r2SCAN+rVV10 run on AsEu2Se (P4/mmm, No. 123) finished: elongation of the equilibrium crystal shape = 1.01, equilibrium morphology flatness = 1, Wulff area ratio A_{hkl}/A_total for the dominant form = 67 %, surface energy weighted by Wulff facet area fractions = 0.69 J m⁻², formation energy of a 5-nanometer particle = -1.714 eV per atom, Wulff shape sphericity Ψ = 0.81